First-principles data

AlF-covered Al/Rh-terminated RhAl(110) (simulation cell of 1.01 nm² in the surface plane) was studied in r2SCAN+rVV10//rev-vdW-DF2 (remark: not checked against measurements; the surface itself rearranges), where its mean adsorption energy per adsorbate (negative if bound) (8.9 per nm²) equals -3.39 eV.

the β-Ga2O3 (010) facet (fluorinated, rearranged, F in terminal and bridging positions) after an areal HF uptake of 1.5 nm⁻² (lateral cell area of 1.37 nm²) was studied in r2SCAN+rVV10 (remark: a rebuilt layer, which a real surface needn't reach), where its mean Bader charge (added H bonded to 1 O) equals 0.68 e and its mean H-O bond length (added H bonded to 1 O) equals 0.982 Å.

An In atom (bonded to 5 O at 2.09 to 2.15 Å) in underdense amorphous InGaZnO4 of density 5.24 g/cm³ (defect-free, melt-quenched sample 7) was studied in r2SCAN with semicore states (remark: such values missed their lab check, which had only other elements; a learned potential made the glass), where its quadrupole coupling C_Q of ¹¹⁵In equals -179 MHz.

Within PBE0-D3(BJ)//ωB97X-D3(BJ), the gas-phase dissociative ionization e⁻ + allyl → CH2=C=CH2⁺ + H + 2 e⁻ (parent molecule: allyl radical) (remark: not checked against measurements) is found to have a thermochemical threshold energy at 0 K of 11.88 eV.

Within DFT (PBEsol), gold cluster containing 4 atoms, supported on copper(100) (no reaction with the surface) (remark: the same calculation in r2SCAN+rVV10 missed its lab check; a larger cell may hold a lower, longer shape) is found to have an energy of the heaped or upright form less the flat-lying form of 0.98 eV.

Within PBEsol ΔSCF on r2SCAN geometries, a F dopant on an O site in cubic Sc2O3 (space group Ia-3) (charge +1, atom: Sc with 5 O at 2.03 to 2.14 Å and 1 F at 2.25 Å, 2.3 Å from the defect) (remark: such values missed their lab check, which had only other elements) is found to have a core-level Sc 2p binding-energy shift (relative to the same site in the perfect crystal) of 0.44 eV and a core-level Sc 2p binding-energy shift (relative to the mean over Sc's sites in the perfect crystal) of 0.42 eV.

a two-atom system of uncharged Zn and Cd in free space (most stable electronic state found, E = 0 for the dissociated atoms) was studied in scalar-relativistic PBE0 (remark: not checked against measurements), where its interaction energy (0.35 Å apart) equals 6004.0 eV, its interaction energy (0.4 Å apart) equals 4188.1 eV, its interaction energy (0.45 Å apart) equals 3023.4 eV, its interaction energy (0.5 Å apart) equals 2161.1 eV, its interaction energy (0.6 Å apart) equals 1144.6 eV and its interaction energy (0.7 Å apart) equals 660.3 eV.

the cyclo[CH(SiI2)CHCHCHCH](a) → cyclo[CH(SiI)CHCHCHCH](a) + I(a) step on a Mo3Si(110) slab with Si termination was studied in optB88-vdW//rev-vdW-DF2 (remark: the same calculation in rev-vdW-DF2 missed its lab check), where its activation barrier from the adsorbed reactant equals 0.30 eV.

N in place of O at the 180° domain wall on (100) in polar orthorhombic (Pca21) ZrO2 (with the tetragonal pattern reversed and the polar layers in register, charge -1, defect at (0.25, 0.25, 0.25) of the non-polar parent's cell, 4-fold O site, one defect per 51 Å² of wall) was studied in r2SCAN+rVV10, where its shortest bond of N (at its best place at the wall) equals 2.08 Å, its Bader charge of N (at its best place at the wall) equals -1.67 e, its shortest bond of N (in its preferred domain) equals 2.08 Å and its Bader charge of N (in its preferred domain) equals -1.68 e.

Within transition-state theory on r2SCAN+rVV10, the reaction [C5H14NSi]* + HfCp(NMe2)3 → NMe2* + [C5H14NSi]Hf(C5H5)(NMe2)2* (HfCp(NMe2)3 = (cyclopentadienyl)tris(dimethylamido)hafnium) at a full inhibitor layer of (dimethylamino)trimethylsilane (bound by SiMe3(NMe2) → SiC5H14N* + ½ H2; 2.0 per nm²) on clean tungsten (110) surface (1.48 nm² slab cell, gas phase at 10 Pa) (remark: not checked against measurements; from a constrained structure, not a true saddle; with estimated vibrations) is found to have a log10 of the prefactor of the reaction from the adsorbed state in s⁻¹ (250 °C) of 8.2 and a log10 of the rate constant of the reaction from the adsorbed state in s⁻¹ (250 °C) of -21.0.

the VO2⁻ + Br dissociation channel of isolated VO2Br⁻ was studied in ωB97M-V//ωB97X-D3(BJ) (remark: not checked against measurements; unsure, as CCSD(T) disagrees; the double hybrid and the other functionals disagree), where its dissociation energy at 0 K equals 4.70 eV.

individual Cs atom on substrate-free graphene with an isolated C monovacancy was studied in RPBE on r2SCAN+rVV10 geometries (remark: the same calculation in r2SCAN+rVV10 missed its lab check), where its binding energy (at its deepest site, against the free atom, positive if bound) equals 2.18 eV, its energy relative to the free atom (at the transition state for passing through) equals 8.03 eV, its energy relative to an adatom on the pristine sheet (at its deepest site) equals -1.08 eV and its energy relative to an adatom on the pristine sheet (at the transition state for passing through) equals 9.13 eV.

Within transition-state theory on ωB97M-V//r2SCAN+rVV10, the reaction SiH4(g) → SiH3* + H* (dissociative adsorption; SiH3 goes to the As atom and H to the Ga atom) at two top atoms that surface each other across a trough (bare Ga and bare As) on clean GaAs(110) (1.35 nm² cell) (remark: r2SCAN+rVV10 missed its lab check on barriers) is found to have a log10 of the rate of crossing the barrier in s⁻¹ (from the gas at 1 Torr, per free site, 400 °C) of -0.5, a log10 of the rate of crossing the barrier in s⁻¹ (from the gas at 1 Torr, per free site, 550 °C) of 0.0, a log10 of the rate of crossing the barrier in s⁻¹ (from the gas at 1 Torr, per free site, 700 °C) of 0.3, a log10 of the rate constant of crossing the barrier in s⁻¹ (from the adsorbed state, 400 °C) of 6.2, a log10 of the rate constant of crossing the barrier in s⁻¹ (from the adsorbed state, 550 °C) of 7.1 and a log10 of the rate constant of crossing the barrier in s⁻¹ (from the adsorbed state, 700 °C) of 7.7.

Within DFT (r2SCAN), the recoil ejection of NH2 from the surface of β-Si3N4(0001) with surface densities of 6.0 nm⁻² for NH2 and 6.0 nm⁻² for NH (center-of-mass impulse on NH2 along the outward normal, with its N atom 0.86 Å below the highest atom and 1 N-Si bond to the substrate, cell area 1.50 nm², T = 0 K) (remark: not checked against measurements) is found to have a frozen-atom removal energy (to take neutral NH2 far away with every atom frozen) of 4.78 eV.

A surface O atom (bonded to 2 H and 3 Mg; donating an H bond to Cl, donating 2 H bonds to O; 0.2 Å above the adsorbate-free surface's top heavy atom) beside reacted HCl (split into Cl (with no bond to the surface) and H (on O)) on (111) facet of MgO, hydroxylated to 13.1 bridging OH per nm² (at a coverage of 1.09/nm²) was studied in r2SCAN on r2SCAN+rVV10 geometries (remark: other products may be lower), where its Bader charge of O (ground state) equals -1.44 e and its Bader charge of O (with the core hole, counting its charge) equals -0.91 e.

Within scalar-relativistic ωB97M-V, a two-atom system of uncharged Zr and Ba in free space (lowest-energy electronic solution found, head-on encounter, energy as ECM) (remark: not checked against measurements) is found to have a distance of closest approach (at 1 eV) of 2.239 Å, a distance of closest approach (at 3 eV) of 2.077 Å, a distance of closest approach (at 10 eV) of 1.839 Å, a distance of closest approach (at 30 eV) of 1.573 Å, a distance of closest approach (at 100 eV) of 1.264 Å and a distance of closest approach (at 300 eV) of 0.978 Å.